{"compound": "YScInN3", "space_group": "P3m1", "method": "PET-MAD-S 1.6 (machine-learned potential)", "formation energy from the elements [eV/atom]": -1.37}
{"compound": "La3ZnAg2", "space_group": "P-3m1", "method": "r²SCAN", "formation energy from the elements [eV/atom]": -0.29}
{"compound": "hexagonal cadmium telluride", "method": "rSCAN", "remark": "doubtful: it includes the strain energy of another functional's geometry", "formation energy from the elements [eV/atom]": -0.55, "measured": "CdTe (F-43m): formation enthalpy = -24.3 kcal/mol (298 K)"}
{"compound": "Li5Sn2", "space_group": "R-3m", "method": "PW91", "formation energy from the elements [eV/atom]": -0.42, "measured": "formation enthalpy = -282 kJ/mol (δ)"}